Calculated properties

amorphous oxide with a metal composition of In:Ga:Zn = 1:3:2, Ga atom (bonded to 4 O; 3.32 Å from the defect) at an O vacancy holding two H (charge +2; as one H on metal and a hydroxyl; the missing O was bonded to 2 Ga and 1 Zn; nearest metals Ga at 1.9 Å, Ga at 2.0 Å, Zn at 2.9 Å, Ga at 3.3 Å and Ga at 3.3 Å); HSE06 on r2SCAN geometries (remark: such values missed their lab check; a learned potential made the glass); nuclear quadrupole coupling constant C_Q of ⁷¹Ga: 22.9 MHz
SiHF(a) → SiH(a) + F(a) on the Ir(211) facet; harmonic transition-state theory on RPBE//rev-vdW-DF2; log₁₀ of the forward rate constant k$_f$ (s⁻¹) at 200 °C: 0.0; log₁₀ of the forward rate constant k$_f$ (s⁻¹) at 300 °C: 2.2; log₁₀ of the forward rate constant k$_f$ (s⁻¹) at 400 °C: 3.8; log10 of the backward rate constant in site⁻¹ s⁻¹ at 300 °C and unit coverages: 3.2
anatase TiO2 with 1 Ga for Ti and 1 Cl for O in 8 formula units, lowest arrangement found, stress-free; PBEsol (remark: the same calculation in r2SCAN+rVV10 missed its lab check; these methods wrongly put other TiO2 phases below rutile); energy relative to rutile: -1.4 meV per formula unit
Si$_{30}$C$_{10}$O$_{55}$H$_{30}$ model of organosilicate glass (SiCOH) with a methyl-to-silicon ratio of 1:3, reaction Si-CH3 + H2O → Si-OH + CH4 of one molecule with one Si-CH3 bond, attack on Si bonded to 3 O and 1 C, cleaving one 1.83 Å bond to C that carries 3 H and 1 Si, at 109°, 111° and 113° to that bond, site chosen for low TS energy; rev-vdW-DF2 on r2SCAN+rVV10 geometries (remark: barely checked against measurements; the glass is a bond-switching model; probably about 0.2 eV too low, to judge by coupled cluster on molecules); saddle-point energy (isolated molecule + pristine glass taken as zero): 1.38 eV; barrier to reaction from the molecule's energetically most favourable state beside the bond: 1.66 eV
clean surface of InGaZnO$_4$ in the amorphous phase, N atom (bonded to 2 C and Sn, and to Zn of the surface) of intact adsorbed Sn(NMe2)4, coverage = 0.86/nm2; r2SCAN+rVV10 (remark: one small patch, and a learned potential made the glass); minimum N–C bond length: 1.47 Å; longest N-C bond distance: 1.48 Å; N–Sn bond length: 2.25 Å; d(N–Zn_surf): 2.03 Å; vertical position with respect to the top non-H surface atom prior to adsorption: 0.5 Å
gas-phase reaction Si(CH3)3(OC(CH3)(CHC(CH3)(O))) → Si(CH3)3(OC(CH3)(CHCO)) + CH3; PBE0-D3(BJ); heat of reaction, ΔH, at 298 K: 345.3 kJ mol⁻¹; entropy of reaction at 298 K and 1 bar: 170 J/(mol K)
gas-phase reaction PH2(OEt) → PH2 + OEt; PBE0-D3(BJ) (remark: not checked against measurements); bond dissociation enthalpy, ΔH_298: 312.4 kJ mol⁻¹; entropy of reaction at 298 K and 1 bar: 179 J/(mol K)
a-InGaZnO (In:Ga:Zn = 5:1:3) with one O atom replaced by N; HSE06 (remark: a learned potential made the glass; not checked against measurements, and a related check on crystals missed; a single hole may be bound too weakly); standard deviation among sites of the thermodynamic charge transition level (+1/0): 0.36 eV; standard deviation among sites of the thermodynamic charge transition level (0/-1): 0.48 eV; standard deviation across defect sites of the +1/0 thermodynamic transition level measured from the valence band edge: 0.32 eV; standard deviation across defect sites of the 0/-1 thermodynamic transition level measured from the valence band edge: 0.48 eV
reaction Ru(EtCp)* → Ru* + (EtCp)* on Ru(0001); harmonic transition-state theory on RPBE//rev-vdW-DF2 (remark: DFT didn't follow the whole path); log₁₀ of the forward rate constant k$_f$ (s⁻¹) at 200 °C: -4.7; log₁₀ of the forward rate constant k$_f$ (s⁻¹) at 300 °C: -1.9; log₁₀ of the forward rate constant k$_f$ (s⁻¹) at 400 °C: 0.2; log10 of the backward rate constant in site⁻¹ s⁻¹ at 300 °C and unit coverages: 5.3
clean (110) surface of NiAl, N atom (bonded to H, and to 2 Al and Ni of the surface) of intact adsorbed NH, coverage = 1.08/nm2; PBEsol ΔSCF on r2SCAN+rVV10 geometries (remark: not checked against measurements); ΔBE(N 1s) vs. N bonded to 3 H in gas-phase NH$_3$, after adding the work function Φ of the adsorbate-free surface: -3.71 eV
free pair of neutral beryllium and magnesium atoms, lowest electronic state found, head-on collision, vs. center-of-mass energy; scalar-relativistic PBE0 (remark: not checked against measurements); turning-point distance for a collision energy of 1 eV: 2.088 Å; turning-point distance for a collision energy of 3 eV: 1.729 Å; turning-point distance for a collision energy of 10 eV: 1.275 Å; turning-point distance for a collision energy of 30 eV: 0.882 Å; turning-point distance for a collision energy of 100 eV: 0.603 Å; turning-point distance for a collision energy of 300 eV: 0.4045 Å
gas-phase dissociative electron attachment e⁻ + AlMe(NH2)2 → AlMe(NH2)⁻ + NH2; ωB97M-V//ωB97X-D3(BJ) (remark: not checked against measurements); 0 K thermochemical limit for the reaction: 3.72 eV